First-principles data

Calculations on a Ge atom (bonded to 4 F, and to O of the surface) of intact adsorbed GeF4 on α-cristobalite SiO2(101) with 4.9 single silanols per nm² (coverage 0.61 per nm²) with r2SCAN ΔSCF on r2SCAN+rVV10 geometries (remark: not checked against measurements; a 3p hole stands in for the 3d one; at best metastable, as a reacted form is lower) yield a ΔBE(Ge 3d5/2) vs. gas-phase GeF4 (reference Ge bonded to 4 F) of -1.77 eV, an initial-state part of BE(Ge 3d5/2) − BE(3d5/2 of Ge bonded to 4 F in GeF4 gas) of -0.70 eV and a screening contribution to the Ge 3d5/2 binding energy shift with respect to Ge bound to 4 F atoms in gaseous GeF4 of -1.07 eV.